First-principles data

formula & symmetry & case & theory & remark & result \\
\hline
BaSrO4 & Cmmm & - & MACE-MPA-0+D3(BJ) (machine-learned potential) & doubtful: the cell and its end members may not have kept one structure & excess enthalpy over a mechanical mixture of I4/mmm BaO$_2$ and I4/mmm SrO$_2$ 29.18 meV/atom \\
tetragonal MnOsAl & No. 129 & +2% uniaxial strain along [100], other dimensions held & GGA-PBEsol & - & lowest zone-center optical phonon frequency (negative if imaginary) 120.7 1/cm \\